Calculated properties

When the Zn_{Si}-Se_{Si} complex in diamond cubic Si (Fd-3m) (charge +1, spin 1/2, about Cs symmetry, nucleus: Si with 1 Zn at 2.33 Å and 3 Si at 2.33 to 2.34 Å, 4.0 Å from the atom with the most spin) is calculated with r²SCAN on HSE06 geometries (remark: probably depends on the cell's size), the net spin within the atom's Voronoi cell is 0.006 electrons.

When the H_{i}-Nb_{Zr} complex in m-ZrO2 (charge +1, spin 1/2, about C1 symmetry, nucleus: Zr with 7 O at 2.05 to 2.26 Å, 3.54 Å from the atom with the most spin) is calculated with HSE, the net spin within the atom's Voronoi cell is 0.003 electrons, the s-projected spin magnetization within the atom's PAW sphere is 0.001 electrons and the integrated d spin density inside the atomic PAW sphere is 0.002 electrons.

When Ni on Si's site in zinc-blende SiGe (F-43m) (an ordered alloy, charge -2, spin 1, about C3v symmetry, nucleus: Si with 4 Ge at 2.38 to 2.41 Å, 4.02 Å from the atom with the most spin, mean of 3 alike) is calculated with r²SCAN on HSE06 geometries, the net spin within the atom's Voronoi cell is 0.002 electrons.

We ran HSE on Al on Hf's site next to interstitial H in HfO2 (Pca21) (charge -1, spin 1/2, about C1 symmetry, nucleus: Hf with 7 O at 2.05 to 2.44 Å, with the most spin) (remark: this charge is never the stable one; the electron may be partly the host's own) and found that its net spin within the atom's Voronoi cell is 0.284 electrons, its s-projected spin magnetization within the atom's PAW sphere is 0.002 electrons, its p-orbital spin population in the atom's PAW sphere is 0.003 electrons and its integrated d spin density inside the atomic PAW sphere is 0.244 electrons.

When W_{i} in cubic GaAs (charge +2, spin 1, about C3v symmetry, nucleus: Ga with 4 As at 2.40 to 2.55 Å and 1 W at 2.56 Å, 2.56 Å from the atom with the most spin) is calculated with PBEsol on HSE06 geometries, the net spin within the atom's Voronoi cell is 0.013 electrons.

We ran r²SCAN on HSE06 geometries on the Zr_{Y}-Al_{Y} complex in C-type Y2O3 (charge 0, spin 1/2, on the Y site with 6 O at a mean 2.28 Å and the Y site with 6 O at a mean 2.28 Å, about C1 symmetry, nucleus: Zr with 6 O at 2.01 to 2.23 Å, part of the defect, 6.01 Å from the atom with the most spin) and found that its net spin within the atom's Voronoi cell is 0.000 electrons.

When F on N's site next to Mn on Ga's site in wurtzite GaN (P63mc) (charge -1, spin 5/2, about C1 symmetry, nucleus: F with 2 Ga at 1.88 to 2.13 Å and 1 Mn at 2.09 Å, part of the defect, 2.09 Å from the atom with the most spin) is calculated with r²SCAN on HSE06 geometries, the net spin within the atom's Voronoi cell is 0.063 electrons.

When the W_{Hf}-Mg_{Hf} complex in ordered Hf0.5Zr0.5O2 (Pc) (polar orthorhombic phase, Hf and Zr in alternate (001) planes, charge -1, spin 1/2, about C1 symmetry, nucleus: Mg with 6 O at 2.07 to 2.26 Å, part of the defect, 3.64 Å from the atom with the most spin) is calculated with r²SCAN on HSE06 geometries, the net spin within the atom's Voronoi cell is 0.000 electrons.

We ran DD-PBE0 on HSE06 geometries on Os_{Si} in β-Si3N4 (P6_3/m) (charge -1, spin 1/2, about Cs symmetry, nucleus: Si with 4 N at 1.67 to 1.78 Å, 2.71 Å from the atom with the most spin) and found that its net spin within the atom's Voronoi cell is 0.003 electrons.

When Mg on Si's site next to interstitial C in 4H-SiC (P63mc) (4H polytype, charge -1, spin 1/2, on the quasi-cubic site of Si, about Cs symmetry, nucleus: Si with 4 C at 1.78 to 1.87 Å, 1.78 Å from the atom with the most spin, mean of 2 alike) is calculated with r²SCAN on HSE06 geometries, the net spin within the atom's Voronoi cell is 0.053 electrons.

When a substitutional vanadium impurity at the Hf site in zircon-type HfSiO4 (charge -2, spin 3/2, about C2v symmetry, nucleus: Si with 4 O at 1.60 to 1.64 Å, 3.73 Å from the atom with the most spin, mean of 2 alike) is calculated with HSE, the net spin within the atom's Voronoi cell is 0.005 electrons, the s-projected spin magnetization within the atom's PAW sphere is 0.002 electrons, the p-orbital spin population in the atom's PAW sphere is 0.002 electrons and the integrated d spin density inside the atomic PAW sphere is 0.001 electrons.

We ran HSE on the Zr_{La}-N_{O} complex in hexagonal La2O3 (charge +1, spin 1/2, on the O site with 6 La at a mean 2.73 Å, about C1 symmetry, nucleus: La with 6 O at 2.36 to 2.81 Å and 1 N at 2.64 Å, 2.64 Å from the atom with the most spin) (remark: this charge is never the stable one) and found that its net spin within the atom's Voronoi cell is 0.039 electrons, its s-projected spin magnetization within the atom's PAW sphere is 0.004 electrons, its p-orbital spin population in the atom's PAW sphere is 0.016 electrons, its integrated d spin density inside the atomic PAW sphere is 0.008 electrons and its atomic f spin population ρf (PAW sphere) is 0.005 electrons.

We ran HSE on Ru_{In} in cubic In2O3 (charge +1, spin 1, on the In site with 6 O at a mean 2.18 Å, about Ci symmetry, nucleus: Ru with 6 O at 1.97 to 2.05 Å, part of the defect and with the most spin) and found that its net spin within the atom's Voronoi cell is 1.628 electrons, its s-projected spin magnetization within the atom's PAW sphere is 0.008 electrons, its p-orbital spin population in the atom's PAW sphere is 0.006 electrons, its integrated d spin density inside the atomic PAW sphere is 1.575 electrons and its atomic f spin population ρf (PAW sphere) is 0.001 electrons.

When the Zn_{Sn}-Ta_{Sn} complex in rutile SnO2 (P4_2/mnm) (charge +1, spin 1, about C1 symmetry, nucleus: Sn with 6 O at 2.03 to 2.07 Å, 4.7 Å from the atom with the most spin) is calculated with DD-PBE0 on HSE06 geometries, the net spin within the atom's Voronoi cell is -0.001 electrons.

When P on Ga's site in zinc-blende GaP (F-43m) (charge +1, spin 1/2, about C3v symmetry, nucleus: Ga with 4 P at 2.36 Å, 5.87 Å from the atom with the most spin, mean of 3 alike) is calculated with PBEsol on HSE06 geometries, the net spin within the atom's Voronoi cell is 0.009 electrons.

When Sc on Al's site next to a vacancy of Al in wurtzite AlN (P63mc) (charge 0, spin 3/2, about Cs symmetry, nucleus: Al with 4 N at 1.87 to 1.89 Å, 1.87 Å from the atom with the most spin, mean of 2 alike, the higher in isotropic coupling's size of 2 such) is calculated with r²SCAN on HSE06 geometries, the net spin within the atom's Voronoi cell is -0.003 electrons.

When Ag_{Mg} in MgO (Fm-3m) (charge 0, spin 1/2, about D4h symmetry, nucleus: Ag with 6 O at 2.14 to 2.26 Å, part of the defect and with the most spin) is calculated with DD-PBE0 on HSE06 geometries, the net spin within the atom's Voronoi cell is 0.534 electrons.

We ran DD-PBE0 on HSE06 geometries on Ni_{Zn} in wurtzite ZnO (charge 0, spin 1, about Cs symmetry, nucleus: Ni with 4 O at 1.96 to 1.99 Å, part of the defect and with the most spin) and found that its net spin within the atom's Voronoi cell is 1.780 electrons.

We ran r²SCAN on HSE06 geometries on the Ti_{Ga}-Li_{Ga} complex in beta-Ga2O3 (C2/m) (charge +2, spin 3/2, on the Ga site with 4 O at a mean 1.84 Å and the Ga site with 6 O at a mean 2.00 Å, about Cs symmetry, nucleus: Ga with 6 O at 1.93 to 2.06 Å, 4.4 Å from the atom with the most spin, mean of 2 alike) (remark: the ground state is unsure) and found that its net spin within the atom's Voronoi cell is -0.007 electrons.

When the H_{i}-Va_{O} complex in ZrSiO4 (I4_1/amd) (charge 0, spin 1/2, about Cs symmetry, nucleus: Zr with 7 O at 2.14 to 2.29 Å, with the most spin) is calculated with DD-PBE0 on HSE06 geometries (remark: this charge is never the stable one), the net spin within the atom's Voronoi cell is 0.478 electrons.

When the Va_{B}-C_{B} complex in c-BN (charge +1, spin 3/2, about Cs symmetry, nucleus: B with 4 N at 1.52 to 1.59 Å, 4.08 Å from the atom with the most spin, mean of 2 alike) is calculated with r²SCAN on HSE06 geometries, the net spin within the atom's Voronoi cell is -0.008 electrons.

We ran r²SCAN on HSE06 geometries on the Mg_{Al}-Ge_{Al} complex in sapphire (Al2O3) (charge +1, spin 1/2, about C1 symmetry, nucleus: Mg with 6 O at 1.93 to 2.11 Å, part of the defect, 2.01 Å from the atom with the most spin) (remark: HSE06, which gave the structure, may spread the hole too far) and found that its net spin within the atom's Voronoi cell is 0.000 electrons.

We ran DD-PBE0 on HSE06 geometries on Co_{Ti} in antiferrodistortive SrTiO3 (charge -1, spin 2, about C1 symmetry, nucleus: Ti with 6 O at 1.87 to 2.04 Å, 3.88 Å from the atom with the most spin) (remark: the ground state is unsure; some of the distortion may be the host's own) and found that its net spin within the atom's Voronoi cell is 0.013 electrons.